Simulation summary

| Formula | Symmetry | Case | Method | Result |
|---|---|---|---|---|
| AgCu2VSe4 | P-42m | - | DFT-r2SCAN | lattice parameter along the a axis 5.612 Å; lattice parameter c 6.080 Å |
| AgInSe2 | R-3m | Bi substituting for Se, 12.5% Bi | DFT-PBEsol | lattice parameter along the a axis 3.970 Å; lattice parameter c 19.70 Å; average bond length at the dopant site (6 nearest neighbors) 2.932 Å; atomic volume change ΔΩ/Ω0 3.420 % |
| TaW3S4Se4 | Pmm2 | substitutional arsenic on the selenium site (As(Se)) (next to 3 W), 1 in 8 | r2SCAN+D3(BJ) | lattice parameter along the a axis 3.280 Å; lattice parameter b 12.57 Å; lattice parameter c 5.685 Å; average bond length at the dopant site (3 nearest neighbors) 2.535 Å; atomic volume change ΔΩ/Ω0 -0.432 % |
| WVS4 | Cm | - | r2SCAN+D3(BJ) | lattice parameter along the a axis 12.09 Å; lattice parameter b 3.170 Å; lattice parameter c 5.503 Å; crystal density 5.784 g/cc; avg. NN distance rNN 2.357 Å; β angle of the conventional unit cell 98.75 ° |
| FePd6Zn5 | C2/m | - | DFT-PBEsol | lattice parameter along the a axis 13.24 Å; lattice parameter b 5.707 Å; lattice parameter c 4.408 Å |
| Ca2TiIr3 | P63/mmc | substitutional manganese on the titanium site (Mn(Ti)), 1 in 6 | DFT-PBEsol | lattice parameter along the a axis 5.518 Å; lattice parameter c 8.015 Å; average bond length at the dopant site (6 nearest neighbors) 2.567 Å; atomic volume change ΔΩ/Ω0 -0.547 % |
| Nb3V8Ru | R3m | - | DFT-r2SCAN | lattice parameter along the a axis 5.003 Å; lattice parameter c 24.34 Å |
| HfRhNi4 | F-43m | - | DFT-PBEsol | lattice parameter along the a axis 6.648 Å |